| formula | case | functional | remark | isotropic ¹⁷⁷Hf hyperfine coupling a [MHz] | axial ¹⁷⁷Hf hyperfine coupling b (A∥ = a + 2b) [MHz] |
|---|---|---|---|---|---|
| baddeleyite-type hafnia | In at the Hf position next to Nb at the Hf position, charge -1, spin 1/2, about C1 symmetry, nucleus: Hf with 7 O at 2.04 to 2.24 Å, 4.05 Å from the atom with the most spin | HSE06 hybrid DFT | hardly checked against measurements for such a metal; the isotropic part lacks core polarization | 4.79 | 0.49 |